| Crystal | Space group | Case | Method | Result |
|---|---|---|---|---|
| magnesium antimonide (Mg3Sb2) | I4_1/acd | (110) surface | DFT (r2SCAN) | surface energy 0.50 J/m^2 |
| Cu3O4 | I41/a | - | DFT (r2SCAN) | magnetization M 0.00 μB per atom |
| Mn20Al3C6 | C2 | - | DFT (r2SCAN) | volume per atom 11.0 A^3/atom |
| RbLi(NO3)2 | I-42d | (001) surface | DFT (r2SCAN) | surface energy 0.19 J/m^2 |
| lead mercury fluoride (PbHg2F6) | P321 | - | derived from DFT (r2SCAN) | band gap of the r2SCAN starting point for G0W0 1.98 eV |
| zinc scandium oxide (ZnScO) | P-3 | - | DFT (r2SCAN) | calculated density 5.06 g/cm³; E_compound − E_competing phases 128 meV per atom; cohesive energy 4.95 eV/atom; total DOS at the Fermi energy 0.29 per eV per atom |
| cobalt zirconium tantalum nitride (Co2Zr2TaN5) | P2_1/m | - | DFT (r2SCAN) | calculated density 8.37 g/cm³; E_compound − E_competing phases 80 meV per atom; cohesive energy 6.38 eV/atom; total DOS at the Fermi energy 0.22 per eV per atom |
| TaW7Si16 | I4/mmm | - | DFT (r2SCAN) | magnetization M 0.00 μB per atom |
| Cr2SiO4 | Fddd | - | DFT (r2SCAN) | magnetization M 0.00 μB per atom |
| aluminum carbide (AlC) | R-3m | compare: mixture | BEEF-vdW against the same mixture relaxed again | BEEF-vdW energy relative to the mixture of competing phases 60 meV per atom |
| CuFeCr4S8 | F-43m | - | G0W0@HSE06 | minimum direct quasiparticle gap within a single spin channel (G_0W_0, HSE06 starting point) 1.38 eV; CBM spin splitting ΔE_CBM (G₀W₀/HSE06) 0.81 eV; HSE06+G0W0 band gap 1.06 eV; valence band edge spin splitting (HSE06+G0W0) 0.22 eV |
| calcium titanium telluride (CaTi2Te5) | Cm | - | DFT (r2SCAN) | calculated density 5.18 g/cm³; E_compound − E_competing phases 51 meV per atom; cohesive energy 3.90 eV/atom; total DOS at the Fermi energy 0.32 per eV per atom |
| titanium ruthenium gallium germanide (Ti3RuGa2Ge3) | P2_1 | - | DFT (r2SCAN) | computed band-gap energy 0.00 eV |
| copper iodide (CuI2) | P4_2/nmc | - | r2SCAN+rVV10 | ΔHf -0.14 eV/atom |
| GaC3N5 | Pm | - | r2SCAN+rVV10 | calculated density 2.31 g/cm³; E_compound − E_competing phases 141 meV per atom; cohesive energy 5.61 eV/atom; total DOS at the Fermi energy 0.04 per eV per atom |
| nickel niobium nitride (NiNb2N4) | Immm | - | DFT (r2SCAN) | calculated density 4.96 g/cm³; E_compound − E_competing phases 282 meV per atom; cohesive energy 5.78 eV/atom |
| PmScSiO5 | P-1 | - | DFT (r2SCAN) | volume per atom 12.5 A^3/atom |
| MgSb2SiTe6 | P-3 | - | r2SCAN+rVV10 | ΔHf -0.27 eV/atom |
| palladium indium selenide (PdIn2Se4) | Imma | - | r2SCAN+rVV10 | volume per atom 24.6 A^3/atom |
| sodium cobalt aluminum oxide (Na2CoAlO4) | P2/c | - | DFT (r2SCAN) | bulk modulus B 154 GPa |
| Li6Nb4Mn5H30 | Imm2 | - | DFT (r2SCAN) | ΔHf -0.21 eV/atom |
| PbY2ZrO6 | R3 | - | hybrid DFT (HSE06) | computed band-gap energy 4.05 eV |
| yttrium zinc germanide (YZn4Ge2) | Pbam | - | DFT (r2SCAN) | volume per atom 18.2 A^3/atom |
| calcium indium iodide (CaIn4I6) | P4/mnc | - | HSEsol | computed minimum vertical gap between the valence and conduction bands 1.81 eV; calculated density 5.21 g/cm³; E_compound − E_competing phases 23 meV per atom |